{"formula": "atomic Cl adsorbed on Si-terminated NbSi2(10-12) precovered with 13.7 F per nm²", "case": "1.53 nm² cell", "xc": "rev-vdW-DF2", "remark": "the surface itself rearranges; may include a further rebuilding of the surface", "minimum adsorbate–surface Cl–Si distance [angstrom]": 2.17}